DFT results

Formula & Case & Functional & Computed widest band gap in the vicinity of the Fermi level [eV] & Computed E_gap (HOMO-LUMO) [eV] & observed \\
\hline
chalcopyrite AGS & - & evGW@r²SCAN & 2.359 & 2.359 & band gap 2.6 eV \\
2H-tungsten(IV) selenide & chromium on the tungsten site, sublattice concentration 1/8 & GAM & 0.779 & 0.779 & undoped WSe2 (layer-type, P63/mmc): band gap 1.2 eV \\